B2GP-PLYP-D3(BJ)//ωB97X-D3(BJ) predicts that the reaction GeOBr(g) + e⁻ → GeBr⁺(g) + O(g) + 2e⁻ (remark: not checked against measurements) has a 0 K thermochemical threshold energy of 11.19 eV.

optB88-vdW//rev-vdW-DF2 predicts that SiH2F2 on the mixed nickel/silicon-terminated NiSi (111) surface (remark: the same calculation in rev-vdW-DF2 missed its lab check on binding energies) has an adsorption Gibbs free energy ΔG_ads(T, p) at T = 200 °C and p = 10 Pa, harmonic approximation of 0.76 eV, an adsorption Gibbs free energy ΔG_ads(T, p) at T = 300 °C and p = 10 Pa, harmonic approximation of 0.97 eV and an adsorption Gibbs free energy ΔG_ads(T, p) at T = 400 °C and p = 10 Pa, harmonic approximation of 1.18 eV.